First-principles data

alpha-quartz silicon dioxide, complex formed by a P substitutional on Si and a Mg substitutional on Si, 0 charge state, S = 1/2, symmetry close to C1 by DD-PBE0 on HSE06 geometries (remark: HSE06, which gave the structure, may spread the hole too far) -> summed spin population Σρ(Mg) -0.01 electrons, summed spin population Σρ(O) 1.01 electrons, summed spin population Σρ(P) 0.00 electrons, summed spin population Σρ(Si) -0.01 electrons
MgO (space group Fm-3m), N on O's site, charge +2, spin 1/2, about C2v symmetry by r²SCAN on HSE06 geometries (remark: this charge is never the stable one) -> summed spin population Σρ(Mg) 0.04 electrons, summed spin population Σρ(N) 0.70 electrons, summed spin population Σρ(O) 0.26 electrons